First-principles data

When ordered K0.8Li0.2F [R-3m] is calculated with GGA-PBEsol, the conduction-band effective mass is 0.56 m_0.
When Ba2ZnS3 [Pnma] (-1.5% biaxial strain in the (001) plane) is calculated with WC, the conduction-band effective mass is 0.52 m_0.